Simulation summary

barium plutonium oxide (BaPuO₄) (space group Pbcm) | r2SCAN+U | volume 15.9 Å³/atom
intermetallic Y₃PdCu₂Al₃ (space group P-62m) | DFT-r2SCAN | volume 19.4 Å³/atom